Simulation summary

| compound | symmetry | system | theory | result |
|---|---|---|---|---|
| B4UW | Cmmm, No. 65 | ε_biax = +2% in the (001) plane | DFT-HSE06 | calculated VBM–CBM gap 0.00 eV |
| ReSe10Ta4 | Cm, No. 8 | - | BEEF-vdW | V/N 23.4 Å³/atom |
| Al2C2MnMo3 | P3m1, No. 156 | - | PET-OMat-S (machine-learned potential) | bulk modulus 174 GPa |
| Nb2SSe | Cm, No. 8 | ε_biax = -1% in the (001) plane | DFT-PBEsol | average DOS within approximately ±0.4 eV of the Fermi level 0.621 states/eV per atom; energy difference ΔE with respect to the unstrained lattice 3.735 meV per atom; mean in-plane stress (negative in compression) -3.413 GPa |